1. CsK2Fe3F12 (No. 51): r²SCAN+U energy of formation -2.82 eV/atom